SiI2N(CH3)2 adsorbed on Si/Ti-terminated C54-TiSi2(131) (axes a < b < c) was studied in rev-vdW-DF2 (remark: an adsorbate has partly split; some starts fell apart, so it may be short-lived), where its minimum bond length from adsorbed-species nitrogen to surface titanium equals 2.21 Å, its minimum bond length from adsorbed-species silicon to surface titanium equals 2.56 Å, its minimum bond length from adsorbed-species iodine to surface titanium equals 2.79 Å, its length of the C–N bond in the adsorbed state equals 1.49 Å, its length of the N–Si bond in the adsorbed state equals 1.88 Å and its longest silicon-iodine bond length in the adsorbate equals 2.97 Å.